Computed values

* gas-phase dissociation GaH(OMe)2 → Ga(OMe)2 + H: ωB97M-V//ωB97X-D3(BJ) (remark: not checked against measurements) BDE(0 K) 3.40 eV
* gas-phase dissociation 4-ClC6H4NH2 → C6H4Cl (SMILES Clc1cc[c]cc1) + NH2, parent molecule: 4-chloroaniline: r2SCAN-D4//ωB97X-D3(BJ) (remark: not checked against measurements) BDE(0 K) 4.20 eV
* gas-phase dissociation BH3(OMe2) → BH3 + Me2O: CCSD(T)//ωB97X-D3(BJ) (remark: not checked against measurements) BDE(0 K) 0.79 eV
* gas-phase dissociation V(O)Me3 → V(O)Me2 + CH3: PBE0-D3(BJ)//ωB97X-D3(BJ) (remark: not checked against measurements) BDE(0 K) 2.34 eV
* loss of CO from Co(CO)$_3$ to give Co(CO)$_2$ in the gas phase: r2SCAN-D4//ωB97X-D3(BJ) (remark: not checked against measurements; the double hybrid and the other functionals disagree) BDE(0 K) 1.74 eV
* gas-phase dissociation MoO2(OEt) → MoO(OEt) + O: B2GP-PLYP-D3(BJ)//ωB97X-D3(BJ) (remark: not checked against measurements) BDE(0 K) 6.57 eV
* gas-phase dissociation SiMe2(NHtBu) → SiMe2 + NHtBu: PBE0-D3(BJ)//ωB97X-D3(BJ) (remark: not checked against measurements) BDE(0 K) 3.26 eV
* the gas-phase dissociation SiCl(NH3) → SiCl + NH3: PBE0-D3(BJ)//ωB97X-D3(BJ) (remark: not checked against measurements) BDE(0 K) 0.96 eV
* dissociation of ZrCl(OH)$_2$ into Zr(OH)$_2$ and Cl in the gas phase: CCSD(T)//ωB97X-D3(BJ) (remark: not checked against measurements; a ground state's spin is unsure) BDE(0 K) 5.48 eV
* dissociation of CHF$_2$I into CF$_2$I and H in the gas phase: r2SCAN-D4//ωB97X-D3(BJ) (remark: not checked against measurements) BDE(0 K) 3.93 eV
* gas-phase dissociation WCl5(OMe2) → WCl4(OMe2) + Cl: B2GP-PLYP-D3(BJ)//ωB97X-D3(BJ) (remark: not checked against measurements) BDE(0 K) 2.87 eV
* gas-phase dissociation BH2(vinyl) → BH(vinyl) + H: r2SCAN-D4//ωB97X-D3(BJ) (remark: not checked against measurements) BDE(0 K) 4.06 eV
* gas-phase dissociation BH2(NEtMe) → BH(NEtMe) + H: r2SCAN-D4//ωB97X-D3(BJ) (remark: not checked against measurements) BDE(0 K) 4.29 eV
* reaction TaF(g) → Ta(g) + F(g): PBE0-D3(BJ)//ωB97X-D3(BJ) (remark: not checked against measurements; includes a large, rough spin-orbit shift; an atom's spin-orbit lowering may be too small) BDE(0 K) 5.88 eV
* loss of AsH$_3$ from GaH(AsH$_3$) to give GaH in the gas phase: CCSD(T)//ωB97X-D3(BJ) (remark: not checked against measurements) BDE(0 K) 0.14 eV
* gas-phase dissociation SiH(NHtBu) → SiH + NHtBu: CCSD(T)//ωB97X-D3(BJ) (remark: not checked against measurements) BDE(0 K) 4.35 eV
* gas-phase dissociation InMe2(OiPr) → InMe2 + OiPr: PBE0-D3(BJ)//ωB97X-D3(BJ) (remark: not checked against measurements) BDE(0 K) 3.27 eV
* the gas-phase dissociation Zr(SH) → Zr + SH: PBE0-D3(BJ)//ωB97X-D3(BJ) (remark: not checked against measurements; a ground state's spin is unsure; an atom's spin-orbit lowering may be too small; the neutral has a lower form) BDE(0 K) 3.86 eV
* gas-phase dissociation FeCpH(CO)2 → FeH(CO)2 + Cp: r2SCAN-D4//ωB97X-D3(BJ) (remark: not checked against measurements; the double hybrid and the other functionals disagree; a ground state's spin is unsure) BDE(0 K) 4.62 eV
* gas-phase dissociation SiF2(OtBu) → SiF(OtBu) + F: PBE0-D3(BJ)//ωB97X-D3(BJ) (remark: not checked against measurements) BDE(0 K) 4.54 eV
* loss of CF$_3$ from ZnH(CF$_3$) to give ZnH in the gas phase: B2GP-PLYP-D3(BJ)//ωB97X-D3(BJ) (remark: not checked against measurements) BDE(0 K) 3.10 eV
* the gas-phase dissociation SiMe3(NHSiMe3) → SiMe3 + NHSiMe3: r2SCAN-D4//ωB97X-D3(BJ) (remark: not checked against measurements) BDE(0 K) 4.62 eV
* gas-phase dissociation Ir(thd)(CO)2 → Ir(CO)2 + thd, thd: 2,2,6,6-tetramethyl-3,5-heptanedionato: ωB97M-V//ωB97X-D3(BJ) (remark: not checked against measurements) BDE(0 K) 4.49 eV
* loss of AsH$_3$ from BCl$_2$(AsH$_3$) to give BCl$_2$ in the gas phase: r2SCAN-D4//ωB97X-D3(BJ) (remark: not checked against measurements) BDE(0 K) 0.46 eV
* dissociation of GaFCl$_2$ into GaCl$_2$ and F in the gas phase: CCSD(T)//ωB97X-D3(BJ) (remark: not checked against measurements) BDE(0 K) 5.28 eV
* gas-phase dissociation BH(NEtMe) → BH + NEtMe: ωB97M-V//ωB97X-D3(BJ) (remark: not checked against measurements) BDE(0 K) 4.53 eV
* gas-phase dissociation Li(MeCp) → Li + MeCp: PBE0-D3(BJ)//ωB97X-D3(BJ) (remark: not checked against measurements) BDE(0 K) 3.35 eV
* the gas-phase dissociation SiH2=NH → SiHNH + H, parent molecule: silanimine: PBE0-D3(BJ)//ωB97X-D3(BJ) (remark: not checked against measurements) BDE(0 K) 3.24 eV
* the gas-phase dissociation Mo(Me-amd) → Mo + Me-amd, Me-amd: N,N'-dimethylacetamidinato: ωB97M-V//ωB97X-D3(BJ) (remark: not checked against measurements) BDE(0 K) 2.69 eV
* dissociation of SiF$_2$Cl$_2$ into SiF$_2$Cl and Cl in the gas phase: r2SCAN-D4//ωB97X-D3(BJ) (remark: not checked against measurements) BDE(0 K) 4.81 eV
* vapor-phase Sn(OAc) splitting into one tin atom and OAc: B2GP-PLYP-D3(BJ)//ωB97X-D3(BJ) (remark: not checked against measurements; an atom's spin-orbit lowering may be too small) BDE(0 K) 4.05 eV
* gas-phase dissociation GaMe(SH) → Ga(SH) + CH3: ωB97M-V//ωB97X-D3(BJ) (remark: not checked against measurements) BDE(0 K) 1.12 eV